Calculated properties

compound  space group  system  method  remark  result
(001) Au5Cu2 surface  C2/c, no. 15  10.9 Å thick layer  r²SCAN  -  nearest-neighbor distance averaged over all atoms 2.569 Å; slab thickness between the outermost nuclei 9.688 Å; minimum nearest-neighbour distance 2.490 Å
Ti4CoCu3  I4mm, no. 107  neutral titanium vacancy defect (Vac_Ti) (site 2 of 3), 32-atom supercell, referenced to the pure elements  GAM  doubtful: it includes the strain energy of another functional's geometry  defect formation enthalpy ΔH_f 3.29 eV